reaction Rh(hfac)(CO)2* → Rh(CO)2* + hfac* on Rh(211) precovered with 1.1 hfac per nm², 1.78 nm² cell, hfac: hexafluoroacetylacetonate / RPBE//rev-vdW-DF2 (remark: DFT didn't follow the whole path; the reactant is unbound in this method, so this means little) / intrinsic activation energy of the surface step, from the adsorbed reactant 0.42 eV
reaction Ru(CH2CHCH2)2(cod)* → Ru(CH2CHCH2)(cod)* + CH2CHCH2* on Ru(0001) precovered with 7.5 O per nm², 1.59 nm² cell, cod: 1,5-cyclooctadiene / RPBE//rev-vdW-DF2 (remark: the saddle is mainly another motion than the bond's breaking; the reactant is unbound in this method, so this means little) / intrinsic activation energy of the surface step, from the adsorbed reactant 0.99 eV
reaction Ir(MeCp)(cod)* → Ir(cyclo[C(CH2)CHCHCHCH])(cod)* + H* on Ir(111) precovered with 5.6 CO per nm², 1.61 nm² cell, cod: 1,5-cyclooctadiene / r2SCAN+rVV10//rev-vdW-DF2 (remark: the same calculation in rev-vdW-DF2 missed its lab check on clean surfaces' barriers) / intrinsic activation energy of the surface step, from the adsorbed reactant 0.64 eV / transition-state energy relative to that on the clean surface, both referenced to the gas phase 0.28 eV